{"formula": "an extra Sr atom in organosilicate glass (SiCOH) with one methyl group to each Si", "case": "Fermi level at mid-gap", "xc": "r2SCAN+rVV10 on r2SCAN geometries", "remark": "not checked against measurements; the glass is a bond-switching model", "charge state with the lowest formation energy [e]": 2}
{"formula": "Bi_i in amorphous Al2O3", "case": "EF at midgap", "xc": "r2SCAN+rVV10 on r2SCAN geometries", "remark": "not checked against measurements; a learned potential made the glass", "charge state with the lowest formation energy [e]": 1}
{"formula": "single Zn interstitial in silicon-rich amorphous SiN:H with 13% H content", "case": "EF at midgap", "xc": "PBEsol on r2SCAN geometries", "remark": "not checked against measurements; the glass is a bond-switching model; no lower charge was tried", "charge state with the lowest formation energy [e]": 0.00}
{"formula": "an extra Na atom in amorphous InGaZnO4", "case": "Fermi level at mid-gap", "xc": "r2SCAN+rVV10 on r2SCAN geometries", "remark": "not checked against measurements; a learned potential made the glass", "charge state with the lowest formation energy [e]": 1}
{"formula": "cubic Si", "sg": "No. 227", "case": "Ni_i at the 30° Shockley partial, Burgers vector 1/6⟨112⟩, line along ⟨110⟩, glide plane (111), core structure: glide set, with its core atoms paired along the line, one defect per 15.4 Å of line", "xc": "HSE06 on r2SCAN geometries", "remark": "not checked against measurements", "ground-state charge of the core-segregated defect with EF at the middle of the band gap [e]": 0.00, "most stable charge state in the bulk with the Fermi level at mid-gap [e]": 0.00}
{"formula": "interstitial Ni solute atom in organically modified silicate glass (SiCOH) with two methyl groups to every three Si", "case": "EF at midgap", "xc": "DD-PBE0 on r2SCAN geometries", "remark": "not checked against measurements; the glass is a bond-switching model; a higher charge may be more stable", "charge state with the lowest formation energy [e]": 1}
{"formula": "Na_i in amorphous Al2SiO5", "case": "EF at midgap", "xc": "PBEsol on r2SCAN geometries", "remark": "not checked against measurements; a learned potential made the glass", "charge state with the lowest formation energy [e]": 1}
{"formula": "cubic GaAs", "sg": "No. 216", "case": "V_Ga at the As core of the 90° Shockley partial dislocation, Burgers vector 1/6⟨112⟩, line along ⟨110⟩, glide plane (111), core structure: glide set, with the double-period reconstruction, one defect per 16.0 Å of line", "xc": "HSE06 on r2SCAN geometries", "remark": "not checked against measurements", "ground-state charge of the core-segregated defect with EF at the middle of the band gap [e]": -3, "most stable charge state in the bulk with the Fermi level at mid-gap [e]": -2, "charge transition level ε(+3/+1) in the bulk, relative to the VBM [eV]": 0.19, "charge transition level ε(+1/-2) in the bulk, relative to the VBM [eV]": 0.51, "charge transition level ε(-2/-3) in the bulk, relative to the VBM [eV]": 0.71}
{"formula": "Ru_i in amorphous GeSe2", "case": "EF at midgap", "xc": "DD-PBE0 on r2SCAN geometries", "remark": "not checked against measurements; a learned potential made the glass; the guest binds to a flaw of the glass in some cells", "charge state with the lowest formation energy [e]": 0.00}
{"formula": "an extra Ir atom in organosilicate glass (SiCOH) with two methyl groups to three Si", "case": "Fermi level at mid-gap", "xc": "PBEsol on r2SCAN geometries", "remark": "not checked against measurements; the glass is a bond-switching model", "charge state with the lowest formation energy [e]": 0.00}
{"formula": "extra Mg atom in organosilicate glass (SiCOH) with CH2 as a quarter of its bridges", "case": "EF at midgap", "xc": "r2SCAN", "remark": "not checked against measurements; the glass is a bond-switching model; no lower charge was tried", "charge state with the lowest formation energy [e]": 0.00}
{"formula": "hexagonal AlN", "sg": "No. 186", "case": "nitrogen vacancy at the mixed (a+c) threading dislocation, b = 1/3⟨11-23⟩, line direction [0001], slip plane (1-100), lowest-energy core found, one defect every 10.0 Å along the line", "xc": "HSE06 on r2SCAN geometries", "remark": "not checked against measurements", "ground-state charge of the core-segregated defect with EF at the middle of the band gap [e]": 1, "most stable charge state in the bulk with the Fermi level at mid-gap [e]": 1, "(+3/+2) transition level above the bulk valence band maximum for the defect at the dislocation core [eV]": 1.98, "(+2/+1) transition level above the bulk valence band maximum for the defect at the dislocation core [eV]": 1.99, "(+1/-1) transition level above the bulk valence band maximum for the defect at the dislocation core [eV]": 3.54, "(-1/-2) transition level above the bulk valence band maximum for the defect at the dislocation core [eV]": 3.93}
{"formula": "extra Cs atom in organosilicate glass (SiCOH) with CH2 as a quarter of its bridges", "case": "EF at midgap", "xc": "PBEsol on r2SCAN geometries", "remark": "not checked against measurements; the glass is a bond-switching model", "charge state with the lowest formation energy [e]": 1}
{"formula": "Ru_i in amorphous Ta2O5", "case": "EF at midgap", "xc": "r2SCAN", "remark": "not checked against measurements; a learned potential made the glass", "charge state with the lowest formation energy [e]": 3}
{"formula": "an extra Co atom in borosilicate glass with four B to 15 Si", "case": "Fermi level at mid-gap", "xc": "r2SCAN", "remark": "not checked against measurements; the glass is a bond-switching model", "charge state with the lowest formation energy [e]": 1}
{"formula": "extra Ga atom in phosphosilicate glass with one P to eight Si", "case": "EF at midgap", "xc": "PBEsol on r2SCAN geometries", "remark": "not checked against measurements; the glass is a bond-switching model", "charge state with the lowest formation energy [e]": 1}